DFT results

With r2SCAN+rVV10, we obtain for MoO2Cl2 adsorbed on a full inhibitor layer of N,N-dimethylaniline (bound by PhNMe2 → C8H10N* + ½ H2; 2.0 per nm²) on clean (110) surface of molybdenum (lateral cell area: 1.54 nm²) (remark: not checked against measurements) an adsorption energy for molecular (undissociated) adsorption, negative if favorable of -3.22 eV.
With LAK, we obtain for BaPtIn2 in Cmcm (r2SCAN structure, axes a < c < b) a ⟨vF⟩ of 6.43 ×10⁵ m/s.